crystal	symmetry	method	NN Np–O separation [Å]	NN Ho–O separation [Å]
Ho6NpO12	R-3	DFT-r2SCAN	2.07	2.20